Computed values

With transition-state theory on ωB97M(2)//PBE0-D3(BJ), we obtain for the gas-phase reaction SiH3(CF3) → SiH2 + CHF3 (remark: not checked against measurements) a log10 k∞ (s⁻¹) at 200 °C of -20.8, a log10 k∞ (s⁻¹) at 300 °C of -14.8 and a log10 k∞ (s⁻¹) at 400 °C of -10.6.
With r2SCAN-D4//ωB97X-D3(BJ), we obtain for the gas-phase dissociation TiMeCl2 → TiCl2 + CH3 (remark: not checked against measurements) a bond dissociation energy (BDE) at 0 K of 2.51 eV.
Calculations on CH3O_ads → HCHO_ads + H_ads on silicon-terminated tetragonal MoSi2(112) with optB88-vdW//rev-vdW-DF2 (remark: the same calculation in rev-vdW-DF2 missed its lab check) yield an intrinsic activation energy of the surface step, from the adsorbed reactant of 1.77 eV.
Calculations on the band of the Si-O stretch of OH bonded to Si (mixed with the motion of the slab's own bonds; the higher in wavenumber of 2 such; 2 modes per cell) at the reacting site after the step O-H* + SiMe3(NMe2) → O-SiMe2(NMe2)* + CH4 on OH-terminated amorphous SiO2 (4.1 OH nm⁻²) (1.5 nm² cell) with rev-vdW-DF2 (remark: one small patch, and a learned potential made the glass; the product may have lower forms) yield a ⟨d⟩ of the stretching bonds of 1.617 Å.
Calculations on a free-standing (001) slab of polar orthorhombic (Pca21) HfO2 with 8 cation layers (polar axis c, with 2 H2O taken up on each face per 26 Å² cell, faces named by its polarization as cut) with r2SCAN+rVV10 (remark: not checked against measurements; the film left that phase as it relaxed, and what it became depends on the search) yield an ECN of cation layer 7 from the P+ surface of 6.8 and an ECN of cation layer 8 from the P+ surface of 6.7.
With r²SCAN, we obtain for Cl on O's site in amorphous InGaZnO4 (remark: a learned potential made the glass; not checked against measurements; some of its traps are shallow in r2SCAN, and may ionise in a larger cell) a σ of ε(+1/-1) over sites of 0.40 eV.
With rev-vdW-DF2, we obtain for Pt(cod) adsorbed on Pt(111) (cod: 1,5-cyclooctadiene) a nearest-neighbor distance from adsorbate Pt to surface Pt of 2.58 Å, a longest intra-adsorbate Pt-C bond length of 2.20 Å and a longest carbon-carbon bond length in the adsorbate of 1.55 Å.
With rev-vdW-DF2//r2SCAN+rVV10, we obtain for MoO2Cl2 adsorbed on a full inhibitor layer of pivalic acid (bound by tBuCOOH + NH2* → C5H9O2* + NH3; 3.4 per nm²) on amorphous Si3N4, surface groups: 4.3 NH2/nm² + 4.3 NH/nm² (1.16 nm² cell) (remark: not checked against measurements; one patch of a glass that a learned potential made; the slab has a lower form) an energy change on adsorption of the intact molecule (negative if bound) of -0.28 eV.